Computed values

monoclinic hafnium oxide [P21/c, No. 14], Nb-Zr pair (NbHf–ZrHf), charge -1, spin 1, about C1 symmetry, nucleus: Hf with 7 O at 2.04 to 2.26 Å, 3.41 Å from the atom with the most spin
functional: DD-PBE0 on HSE06 geometries
Voronoi spin population of the atom: 0.009 electrons